{"formula": "amorphous In3GaZn2O8 with an amorphous Al2O3 overlayer", "case": "O atom (bonded to 3 Al at 1.78 to 1.94 Å; 2.2 Å from the defect's centre; 5.3 Å into the amorphous Al2O3 from the other interface) at an O vacancy (charge +2; 5.2 Å into the amorphous Al2O3 from the interface) in a stack", "xc": "HSE06", "remark": "one small model of the interface; includes a wider rearrangement of the stack", "IAO-derived net atomic charge q(O) in the ground state [e]": -0.88}
{"formula": "a-Al2O3/(-201) β-Ga2O3 heterostructure", "case": "O atom (bonded to 3 Al at 1.75 to 1.89 Å; 4.4 Å from the defect's centre; 1.0 Å into the amorphous Al2O3 from the interface) at an O vacancy (charge +2; 1.0 Å into the amorphous Al2O3 from the interface) in a stack", "xc": "HSE06", "remark": "one small model of the interface; the glass has partly ordered", "IAO-derived net atomic charge q(O) in the ground state [e]": -0.91}
{"formula": "SiO2/Si0.5Ge0.5(001) stack with the Si0.5Ge0.5 coherently strained to silicon", "case": "O atom (bonded to 2 Si at 1.63 to 1.64 Å with an angle of 132°; 2.5 Å from the defect's centre; 2.8 Å into the amorphous SiO2 from the interface) at an O vacancy (charge 0; 2.7 Å into the amorphous SiO2 from the interface) in a stack", "xc": "HSE06", "remark": "one small model of the interface; the alloy is an ordered stand-in", "IAO-derived net atomic charge q(O) in the ground state [e]": -0.92}
{"formula": "SiO2 on (110) silicon", "case": "O atom (bonded to 2 Si at 1.61 to 1.65 Å with an angle of 152°; 3.4 Å from the defect's centre; 0.4 Å into the amorphous SiO2 from the interface) at interstitial O (charge 0; 0.7 Å into the Si from the interface) in a stack", "xc": "HSE06", "remark": "one small model of the interface", "IAO-derived net atomic charge q(O) in the ground state [e]": -0.91}